DFT results

Task: estimate the HSE result for the (11-20) surface of lutetium fluoride (LuF<sub>3</sub>) (space group P-3m1) (3.9 Å thin film).
Answer: E<sub>vac</sub> − E<sub>VBM</sub> 11.6 eV

Task: estimate the LDA result for SnSi<sub>2</sub>Ge<sub>3</sub> (space group P3m1).
Answer: a-axis lattice constant 4.017 Å, cell parameter along the c axis 9.863 Å, density ρ 4.732 g/cm³, mean nearest-neighbor separation 2.412 Å and d<sub>min</sub> (non-H atoms only) 2.364 Å

Q: What does r²SCAN+D3(BJ) give for AgCu<sub>3</sub>Cl<sub>4</sub> (space group P-43m) (remark: doubtful: it includes the strain energy of another functional's geometry)?
A: The ΔH<sub>f</sub> is -0.5 eV per atom.

Task: estimate the AM05 result for Al<sub>9</sub>Fe<sub>2</sub>Ba (space group P6/mmm).
Answer: mean density of states in a window of roughly ±0.4 eV centred on E<sub>F</sub> 0.594 states/eV per atom